tetragonal Nb1 Pt2 Rh1 (space group No. 123) / DFT-r2SCAN / ħω_p (intraband, unscreened) 3.13 eV / minimum principal-axis bare plasma energy ħω_p,min 2.97 eV / lowest bulk plasmon energy 12.91 eV / solar-weighted absorptance of an optically thick sample 39 % / visible light transmission (VLT) through a 10 nm film 10 % / bandwidth of hyperbolic dispersion 0.00 eV
cubic Al2 O1 Zr3 (space group No. 213) / DFT-r2SCAN / ħω_p (intraband, unscreened) 1.73 eV / lowest bulk plasmon energy 16.45 eV / solar-weighted absorptance of an optically thick sample 45 % / visible light transmission (VLT) through a 10 nm film 23 % / mean imaginary dielectric constant ε₂ due to interband transitions at wavelengths of 800 to 2500 nm 36
orthorhombic Fe5 Pt1 (space group No. 65) / DFT-r2SCAN / ħω_p (intraband, unscreened) 6.27 eV / minimum principal-axis bare plasma energy ħω_p,min 6.14 eV / plasmonic figure of merit −ε′/ε″ at 633 nm 0.28 / solar-weighted absorptance of an optically thick sample 35 % / visible light transmission (VLT) through a 10 nm film 25 % / bandwidth of hyperbolic dispersion 0.00 eV
rhombohedral Ca3 Mg1 S8 Y3 (space group No. 166) / DFT-r2SCAN / ħω_p (intraband, unscreened) 2.59 eV / minimum principal-axis bare plasma energy ħω_p,min 2.52 eV / lowest bulk plasmon energy 1.12 eV / transparency bandwidth above the plasmon resonance 2.32 eV / solar-weighted absorptance of an optically thick sample 77 % / visible light transmission (VLT) through a 10 nm film 94 %
Sc3RuGa3 (space group C2/m) / DFT-r2SCAN / ħω_p (intraband, unscreened) 3.14 eV / minimum principal-axis bare plasma energy ħω_p,min 1.41 eV / lowest bulk plasmon energy 14.68 eV / plasmonic figure of merit −ε′/ε″ at 633 nm 0.07 / solar-weighted absorptance of an optically thick sample 43 % / visible light transmission (VLT) through a 10 nm film 29 %
Ca2CuGa7 (space group P4mm) / DFT-r2SCAN / ħω_p (intraband, unscreened) 5.10 eV / minimum principal-axis bare plasma energy ħω_p,min 2.12 eV / lowest bulk plasmon energy 13.42 eV / plasmonic figure of merit −ε′/ε″ at 633 nm 0.00 / solar-weighted absorptance of an optically thick sample 38 % / visible light transmission (VLT) through a 10 nm film 14 %
tetragonal Cu1 Nb2 Zn1 (space group No. 123) / DFT-r2SCAN / ħω_p (intraband, unscreened) 6.12 eV / minimum principal-axis bare plasma energy ħω_p,min 4.27 eV / lowest bulk plasmon energy 16.03 eV / solar-weighted absorptance of an optically thick sample 38 % / visible light transmission (VLT) through a 10 nm film 21 % / bandwidth of hyperbolic dispersion 0.00 eV
monoclinic Au2 Mg2 Pd1 (space group No. 12) / DFT-r2SCAN / ħω_p (intraband, unscreened) 6.34 eV / minimum principal-axis bare plasma energy ħω_p,min 5.48 eV / plasmonic figure of merit −ε′/ε″ at 633 nm 1.5 / solar-weighted absorptance of an optically thick sample 25 % / visible light transmission (VLT) through a 10 nm film 41 % / bandwidth of hyperbolic dispersion 0.00 eV
hexagonal Mg2 Pt3 Sr1 (space group No. 191) / DFT-r2SCAN / ħω_p (intraband, unscreened) 5.39 eV / minimum principal-axis bare plasma energy ħω_p,min 4.37 eV / lowest bulk plasmon energy 2.26 eV / transparency bandwidth above the plasmon resonance 0.00 eV / plasmonic figure of merit −ε′/ε″ at 633 nm 0.59 / solar-weighted absorptance of an optically thick sample 34 %
Zr2VRh (space group P4/mmm) / DFT-r2SCAN / ħω_p (intraband, unscreened) 3.23 eV / minimum principal-axis bare plasma energy ħω_p,min 2.85 eV / lowest bulk plasmon energy 12.46 eV / plasmonic figure of merit −ε′/ε″ at 633 nm 0.11 / solar-weighted absorptance of an optically thick sample 42 % / visible light transmission (VLT) through a 10 nm film 23 %
monoclinic Cu1 Pd1 Y2 (space group No. 11) / DFT-r2SCAN / ħω_p (intraband, unscreened) 3.86 eV / minimum principal-axis bare plasma energy ħω_p,min 3.02 eV / lowest bulk plasmon energy 12.16 eV / plasmonic figure of merit −ε′/ε″ at 633 nm 0.46 / solar-weighted absorptance of an optically thick sample 39 % / visible light transmission (VLT) through a 10 nm film 38 %
Ca2AuZn4Si3 (space group P-4m2) / DFT-r2SCAN / ħω_p (intraband, unscreened) 4.66 eV / minimum principal-axis bare plasma energy ħω_p,min 2.43 eV / lowest bulk plasmon energy 14.00 eV / solar-weighted absorptance of an optically thick sample 45 % / visible light transmission (VLT) through a 10 nm film 26 % / bandwidth of hyperbolic dispersion 0.33 eV
cubic Ni1 P1 Sb1 (space group No. 198) / DFT-r2SCAN / ħω_p (intraband, unscreened) 2.12 eV / lowest bulk plasmon energy 19.19 eV / solar-weighted absorptance of an optically thick sample 41 % / visible light transmission (VLT) through a 10 nm film 11 % / mean imaginary dielectric constant ε₂ due to interband transitions at wavelengths of 800 to 2500 nm 28
tetragonal Mg2 Mo1 Rh3 (space group No. 123) / DFT-r2SCAN / ħω_p (intraband, unscreened) 5.86 eV / minimum principal-axis bare plasma energy ħω_p,min 5.33 eV / lowest bulk plasmon energy 12.66 eV / plasmonic figure of merit −ε′/ε″ at 633 nm 0.36 / solar-weighted absorptance of an optically thick sample 35 % / visible light transmission (VLT) through a 10 nm film 20 %
tetragonal Ca1 La3 Zn2 (space group No. 123) / DFT-r2SCAN / ħω_p (intraband, unscreened) 2.36 eV / minimum principal-axis bare plasma energy ħω_p,min 1.01 eV / lowest bulk plasmon energy 11.08 eV / plasmonic figure of merit −ε′/ε″ at 633 nm 0.55 / solar-weighted absorptance of an optically thick sample 36 % / visible light transmission (VLT) through a 10 nm film 28 %
tetragonal Rh1 Ru1 Si2 Y1 (space group No. 119) / DFT-r2SCAN / ħω_p (intraband, unscreened) 4.95 eV / minimum principal-axis bare plasma energy ħω_p,min 4.29 eV / lowest bulk plasmon energy 17.33 eV / solar-weighted absorptance of an optically thick sample 46 % / visible light transmission (VLT) through a 10 nm film 28 % / bandwidth of hyperbolic dispersion 0.00 eV
tetragonal Cu9 La1 Zn2 (space group No. 141) / DFT-r2SCAN / ħω_p (intraband, unscreened) 3.96 eV / minimum principal-axis bare plasma energy ħω_p,min 3.61 eV / lowest bulk plasmon energy 11.78 eV / plasmonic figure of merit −ε′/ε″ at 633 nm 1.5 / solar-weighted absorptance of an optically thick sample 25 % / visible light transmission (VLT) through a 10 nm film 38 %
rhombohedral Bi2 Hg1 Sn1 (space group No. 166) / r²SCAN+rVV10 / ħω_p (intraband, unscreened) 8.33 eV / minimum principal-axis bare plasma energy ħω_p,min 8.10 eV / lowest bulk plasmon energy 11.81 eV / plasmonic figure of merit −ε′/ε″ at 633 nm 2.2 / solar-weighted absorptance of an optically thick sample 12 % / visible light transmission (VLT) through a 10 nm film 18 %
tetragonal Au1 Ba2 Ca1 Sr1 (space group No. 123) / DFT-r2SCAN / ħω_p (intraband, unscreened) 2.44 eV / minimum principal-axis bare plasma energy ħω_p,min 2.29 eV / lowest bulk plasmon energy 3.80 eV / transparency bandwidth above the plasmon resonance 0.00 eV / plasmonic figure of merit −ε′/ε″ at 633 nm 1.3 / solar-weighted absorptance of an optically thick sample 37 %
trigonal Ga1 La3 Mg2 (space group No. 164) / DFT-r2SCAN / ħω_p (intraband, unscreened) 3.03 eV / lowest bulk plasmon energy 10.84 eV / plasmonic figure of merit −ε′/ε″ at 633 nm 0.10 / solar-weighted absorptance of an optically thick sample 40 % / visible light transmission (VLT) through a 10 nm film 21 % / bandwidth of hyperbolic dispersion 0.00 eV
monoclinic Au1 Bi2 Pt1 Sr1 (space group No. 11) / r²SCAN+rVV10 / ħω_p (intraband, unscreened) 3.36 eV / minimum principal-axis bare plasma energy ħω_p,min 2.41 eV / lowest bulk plasmon energy 11.45 eV / plasmonic figure of merit −ε′/ε″ at 633 nm 0.07 / solar-weighted absorptance of an optically thick sample 45 % / visible light transmission (VLT) through a 10 nm film 31 %
orthorhombic B2 Co4 Ta1 (space group No. 65) / DFT-r2SCAN / ħω_p (intraband, unscreened) 4.57 eV / minimum principal-axis bare plasma energy ħω_p,min 4.13 eV / lowest bulk plasmon energy 19.99 eV / plasmonic figure of merit −ε′/ε″ at 633 nm 0.25 / solar-weighted absorptance of an optically thick sample 35 % / visible light transmission (VLT) through a 10 nm film 19 %
monoclinic Pd4 Sb1 Sn1 (space group No. 12) / DFT-r2SCAN / ħω_p (intraband, unscreened) 5.75 eV / minimum principal-axis bare plasma energy ħω_p,min 4.88 eV / lowest bulk plasmon energy 16.40 eV / plasmonic figure of merit −ε′/ε″ at 633 nm 0.30 / solar-weighted absorptance of an optically thick sample 36 % / visible light transmission (VLT) through a 10 nm film 31 %
tetragonal Ni2 Sn1 Tm2 (space group No. 127) / DFT-r2SCAN / ħω_p (intraband, unscreened) 4.23 eV / minimum principal-axis bare plasma energy ħω_p,min 3.33 eV / lowest bulk plasmon energy 15.30 eV / plasmonic figure of merit −ε′/ε″ at 633 nm 0.11 / solar-weighted absorptance of an optically thick sample 40 % / visible light transmission (VLT) through a 10 nm film 25 %
hexagonal B1 Li1 Pt3 (space group No. 189) / DFT-r2SCAN / ħω_p (intraband, unscreened) 5.22 eV / minimum principal-axis bare plasma energy ħω_p,min 3.70 eV / lowest bulk plasmon energy 15.81 eV / plasmonic figure of merit −ε′/ε″ at 633 nm 0.19 / solar-weighted absorptance of an optically thick sample 38 % / visible light transmission (VLT) through a 10 nm film 25 %
hexagonal B1 Sb1 Ta2 (space group No. 194) / DFT-r2SCAN / ħω_p (intraband, unscreened) 3.20 eV / minimum principal-axis bare plasma energy ħω_p,min 2.85 eV / lowest bulk plasmon energy 20.41 eV / plasmonic figure of merit −ε′/ε″ at 633 nm 0.14 / solar-weighted absorptance of an optically thick sample 46 % / visible light transmission (VLT) through a 10 nm film 29 %
hexagonal Ir3 Nb2 Zr3 (space group No. 193) / DFT-r2SCAN / ħω_p (intraband, unscreened) 3.49 eV / minimum principal-axis bare plasma energy ħω_p,min 2.47 eV / lowest bulk plasmon energy 15.50 eV / solar-weighted absorptance of an optically thick sample 41 % / visible light transmission (VLT) through a 10 nm film 17 % / bandwidth of hyperbolic dispersion 0.00 eV
Pd8Au2Ge (space group C2/m) / DFT-r2SCAN / ħω_p (intraband, unscreened) 3.41 eV / minimum principal-axis bare plasma energy ħω_p,min 2.58 eV / plasmonic figure of merit −ε′/ε″ at 633 nm 0.52 / solar-weighted absorptance of an optically thick sample 33 % / visible light transmission (VLT) through a 10 nm film 25 % / bandwidth of hyperbolic dispersion 0.00 eV
cubic Ni21 P6 Sb2 (space group No. 225) / DFT-r2SCAN / ħω_p (intraband, unscreened) 1.56 eV / lowest bulk plasmon energy 20.48 eV / solar-weighted absorptance of an optically thick sample 44 % / visible light transmission (VLT) through a 10 nm film 25 % / mean imaginary dielectric constant ε₂ due to interband transitions at wavelengths of 800 to 2500 nm 46
IrPd3Pt4 (space group I4/mmm) / DFT-r2SCAN / ħω_p (intraband, unscreened) 5.83 eV / minimum principal-axis bare plasma energy ħω_p,min 5.37 eV / plasmonic figure of merit −ε′/ε″ at 633 nm 1.0 / solar-weighted absorptance of an optically thick sample 19 % / visible light transmission (VLT) through a 10 nm film 16 % / bandwidth of hyperbolic dispersion 0.00 eV
hexagonal Co2 Hf3 In3 (space group No. 189) / DFT-r2SCAN / ħω_p (intraband, unscreened) 3.20 eV / minimum principal-axis bare plasma energy ħω_p,min 2.64 eV / lowest bulk plasmon energy 14.65 eV / solar-weighted absorptance of an optically thick sample 45 % / visible light transmission (VLT) through a 10 nm film 17 % / bandwidth of hyperbolic dispersion 0.00 eV
orthorhombic Cu5 La2 Ni5 (space group No. 47) / DFT-r2SCAN / ħω_p (intraband, unscreened) 3.87 eV / minimum principal-axis bare plasma energy ħω_p,min 3.09 eV / lowest bulk plasmon energy 8.67 eV / plasmonic figure of merit −ε′/ε″ at 633 nm 0.32 / solar-weighted absorptance of an optically thick sample 38 % / visible light transmission (VLT) through a 10 nm film 24 %